Calculated properties

Compound; Space group; Case; Method; Remark; Result
Sc2YN3; P-3m1; neutral H interstitial (H_i), 24-atom cell; DFT-PBE; -; density of states within about 0.4 eV of the Fermi level 0.083 states/eV per atom
CoCu2; Fm-3m; -; BLYP; -; "density of states within about 0.4 eV of the Fermi level 1.278 states/eV per atom; spin polarisation near the Fermi level -71.96 %; largest spin moment on one atom 1.472 μB"
cupric oxide (CuO); P4_2/mmc; F-on-O substitution (FO), 1 in 16; WC; -; density of states within about 0.4 eV of the Fermi level 0.591 states/eV per atom
SrRuO3; Imma; Cl substituting for O (4-fold site), 8.33% Cl; DFT-PBE; -; "density of states within about 0.4 eV of the Fermi level 0.560 states/eV per atom; spin polarisation near the Fermi level -22.77 %; net spin moment of the cell 5.66 μB; largest spin moment on one atom 1.284 μB"
NiScSi; Pnma; -; DFT-PBE; -; density of states within about 0.4 eV of the Fermi level 0.527 states/eV per atom
GaB2As3; P3m1; neutral B-on-As antisite (BAs) (site 5 of 6), 36-atom cell; DFT-PBEsol; -; density of states within about 0.4 eV of the Fermi level 0.118 states/eV per atom
Pt3NiCo4B4; Amm2; -; DFT-PBEsol; doubtful: the average over energy may be far from the value at the Fermi level itself, and can even change the other way; "density of states within about 0.4 eV of the Fermi level 0.790 states/eV per atom; spin polarisation near the Fermi level -38.17 %"
rammelsbergite (nickel diarsenide); Pnnm; Al-on-Ni substitution (AlNi), 25% Al; MS2; -; density of states within about 0.4 eV of the Fermi level 0.285 states/eV per atom
dititanium nitride (Ti2N); Fddd; -; DFT-PBE; -; density of states within about 0.4 eV of the Fermi level 0.473 states/eV per atom
MoB; C2/c; Mn substituting for Mo, 1 in 14; DFT-PBEsol; -; "density of states within about 0.4 eV of the Fermi level 0.451 states/eV per atom; spin polarisation near the Fermi level 1.59 %; net spin moment of the cell 2.083 μB; largest spin moment on one atom 1.990 μB"
AgAu3; R-3m; -; DFT-PBEsol; doubtful; density of states within about 0.4 eV of the Fermi level 0.353 states/eV per atom
HfSnTe3S; Pm; -; PBE+D3(BJ); -; "density of states within about 0.4 eV of the Fermi level 0.328 states/eV per atom; energy of mixing from HfSnS4 and HfSnTe4 in the P2/m structure -22.14 meV/atom"